At the r2SCAN+rVV10 with HSE06 band edges level, a film of InGaSb₂(001) [zincblende (100)] on tetragonal barium titanate (100) shows a valence band step from BaTiO₃ to InGaSb₂ of 3.55 eV and a conduction band step from BaTiO₃ to InGaSb₂ of 0.376 eV. At the r2SCAN+rVV10 with HSE06 band edges level, a film of indium phosphide (110) on RbYS₂(101̄4) shows a valence band step from RbYS₂ to InP of 0.964 eV and a conduction band step from RbYS₂ to InP of -0.875 eV. At the r²SCAN level, SrLa5Ga5HfO18 (P3) shows a computed band gap Eg of 4.64 eV. At the r2SCAN+rVV10 level, P-6m2 NbN(10-11) on Fd-3m MgAl2O4(110), fit 2 shows a shortest film–substrate distance of 1.96 Å and an interface dipole potential of 0.422 eV.